DFT results

Task: estimate the r2SCAN molecular dynamics result for the recoil ejection of SiH from the surface of Si(111):H (1 H on each outermost Si) (kick 25° from the outward normal at a random open azimuth to the group SiH as a whole, which has 3 Si-Si bonds to the surface and whose Si lies 1.50 Å below the highest atom, 1.15 nm² cell at 0 K, one trajectory after a recoil of 10.03 eV).
Answer: largest substrate-atom displacement u_max at the instant the emitted SiH gets clear 0.31 angstrom